First-principles data

CuGa₂S₄ [P3̄m1], on the lattice of CrGa2S4 | HSE06 | calculated band gap 0.0 eV